Relaxed structures from a DFT study of Co on B's site in BN (F-43m)

They can include metastable forms, forms that only their symmetry keeps from distorting, and reference structures, such as a clean host or a free molecule. Many lattices were held, and may come from another functional. Learned potentials proposed many of the starting structures, and made any amorphous part.

A supercell with the defect (107 B, 1 Co and 108 N atoms, charge +1, net moment 1 μB), relaxed in HSE06:
216
Lattice="0 10.8294 0 -10.8294 0 0 0 0 10.8294" pbc="T T T"
B -7.214 0.001 -0.001
B -3.611 0 0
B -5.414 1.807 -0.001
B -3.621 3.621 0
B -9.021 5.415 0
B -5.417 5.414 0
B -1.808 5.415 0
B -10.828 7.209 0.004
B -7.211 7.211 0.003
B -3.623 7.206 0.001
B -8.998 8.993 0.012
B -5.414 9.023 0.001
B -1.837 8.977 0.011
Co -0.071 10.826 0.004
N -6.317 0.902 0.902
N -2.698 0.898 0.899
N -8.109 2.722 0.903
N -4.512 2.707 0.902
N -0.903 2.714 0.901
N -9.926 4.514 0.902
N -6.315 4.513 0.903
N -2.711 4.514 0.903
N -8.119 6.314 0.904
N -4.518 6.312 0.905
N -0.904 6.314 0.905
N -9.927 8.112 0.91
N -6.316 8.12 0.904
N -2.729 8.097 0.911
N -8.121 9.925 0.905
N -4.511 9.926 0.903
N -9.84 0.988 0.982
N -0.993 9.779 1.051
B -5.414 -0.001 1.807
B -7.21 1.808 1.807
B -3.612 1.807 1.808
B -0.01 1.838 1.837
B -9.02 3.62 1.807
B -5.414 3.61 1.806
B -1.811 3.617 1.809
B -7.217 5.413 1.807
B -3.615 5.412 1.808
B 0 5.413 1.809
B -9.019 7.209 1.813
B -5.417 7.215 1.808
B -1.811 7.201 1.818
B -7.213 9.018 1.811
B -3.624 9.016 1.813
B -8.997 10.817 1.837
B -0.002 8.965 1.864
B -1.837 10.818 1.852
N -8.11 0.904 2.72
N -4.512 0.902 2.708
N -0.903 0.9 2.713
N -9.924 2.72 2.72
N -6.316 2.708 2.707
N -2.708 2.707 2.707
N -8.12 4.513 2.709
N -4.514 4.511 2.708
N -0.904 4.513 2.709
N -9.925 6.311 2.712
N -6.318 6.315 2.709
N -2.713 6.31 2.713
N -8.12 8.119 2.71
N -4.517 8.118 2.712
N -0.906 8.085 2.744
N -9.927 9.92 2.718
N -6.316 9.925 2.709
N -2.729 9.918 2.732
B -3.623 -0.001 3.623
B -9.02 1.808 3.62
B -5.414 1.806 3.61
B -1.811 1.809 3.617
B -7.218 3.611 3.611
B -3.613 3.611 3.611
B -0.003 3.619 3.619
B -9.022 5.413 3.613
B -5.416 5.413 3.612
B -1.809 5.411 3.615
B -7.218 7.216 3.613
B -3.615 7.215 3.615
B 0 7.2 3.63
B -9.019 9.017 3.621
B -5.417 9.021 3.614
B -1.811 9.012 3.628
B -10.828 10.826 3.62
B -7.211 10.826 3.619
N -9.926 0.903 4.513
N -6.315 0.903 4.513
N -2.711 0.903 4.514
N -8.12 2.709 4.512
N -4.514 2.708 4.511
N -0.904 2.709 4.513
N -9.926 4.514 4.514
N -6.317 4.512 4.512
N -2.711 4.512 4.512
N -8.121 6.316 4.513
N -4.515 6.316 4.514
N -0.905 6.309 4.521
N -9.925 8.117 4.518
N -6.318 8.12 4.514
N -2.713 8.117 4.519
N -8.119 9.925 4.515
N -4.518 9.925 4.517
N -0.904 9.924 4.516
B -9.021 0 5.414
B -5.417 0 5.415
B -1.808 0 5.415
B -7.216 1.807 5.413
B -3.615 1.808 5.412
B 0.001 1.809 5.413
B -9.022 3.613 5.413
B -5.416 3.611 5.413
B -1.809 3.614 5.412
B -7.219 5.415 5.415
B -3.613 5.414 5.415
B -0.001 5.414 5.415
B -9.022 7.216 5.416
B -5.416 7.218 5.416
B -1.809 7.214 5.418
B -7.217 9.022 5.416
B -3.615 9.021 5.417
B 0 9.021 5.416
N -8.118 0.905 6.313
N -4.517 0.904 6.313
N -0.903 0.905 6.314
N -9.925 2.713 6.311
N -6.317 2.709 6.315
N -2.712 2.712 6.311
N -8.121 4.514 6.316
N -4.514 4.514 6.316
N -0.904 4.52 6.309
N -9.926 6.316 6.315
N -6.317 6.318 6.317
N -2.71 6.317 6.318
N -8.12 8.121 6.317
N -4.514 8.121 6.319
N -0.904 8.12 6.316
N -9.926 9.927 6.315
N -6.315 9.926 6.316
N -2.711 9.926 6.315
B -10.827 0.004 7.209
B -7.21 0.004 7.21
B -3.621 0 7.208
B -9.018 1.813 7.208
B -5.416 1.808 7.215
B -1.81 1.817 7.202
B -10.828 3.629 7.2
B -7.217 3.614 7.216
B -3.614 3.614 7.215
B -9.022 5.417 7.216
B -5.416 5.416 7.218
B -1.809 5.417 7.215
B -7.218 7.219 7.219
B -3.614 7.218 7.219
B -0.003 7.211 7.211
B -9.02 9.022 7.21
B -5.414 9.023 7.219
B -1.811 9.02 7.212
N -9.924 0.911 8.109
N -6.315 0.904 8.12
N -2.726 0.91 8.1
N -8.119 2.711 8.118
N -4.516 2.711 8.118
N -0.904 2.743 8.086
N -9.925 4.519 8.117
N -6.317 4.514 8.12
N -2.712 4.519 8.117
N -8.12 6.317 8.121
N -4.514 6.319 8.122
N -0.904 6.317 8.12
N -9.925 8.11 8.11
N -6.316 8.122 8.122
N -2.708 8.122 8.122
N -8.109 9.926 8.108
N -4.512 9.927 8.122
N -0.903 9.929 8.115
B -8.996 0.014 8.99
B -5.414 0.001 9.023
B -1.833 0.007 8.979
B -7.213 1.812 9.018
B -3.622 1.812 9.017
B -10.826 1.863 8.966
B -9.018 3.621 9.016
B -5.416 3.614 9.021
B -1.81 3.627 9.012
B -7.216 5.416 9.022
B -3.615 5.417 9.022
B 0.001 5.416 9.021
B -9.021 7.21 9.022
B -5.414 7.219 9.023
B -1.811 7.212 9.021
B -7.211 9.022 9.022
B -3.612 9.021 9.022
B -0.011 8.992 8.991
N -0.982 1.046 9.783
N -9.841 9.848 9.842
N -8.12 0.906 9.924
N -4.511 0.903 9.926
N -9.924 2.72 9.919
N -6.315 2.71 9.925
N -2.726 2.729 9.919
N -8.118 4.516 9.925
N -4.517 4.517 9.925
N -0.903 4.516 9.924
N -9.926 6.316 9.927
N -6.315 6.317 9.927
N -2.711 6.315 9.927
N -8.111 8.11 9.926
N -4.512 8.122 9.928
N -0.903 8.116 9.93
N -6.317 9.927 9.927
N -2.698 9.93 9.931
B -8.995 1.839 10.816
B -1.833 1.85 10.822
B -10.827 3.62 10.825
B -7.21 3.619 10.826
